Simulation summary

Ba2Cu3Ag [Pmm2] was studied in r²SCAN, where its computed E_gap equals 0.0 eV.
Within r²SCAN, KBiF4 [P21/m] is found to have a computed E_gap of 5.3 eV.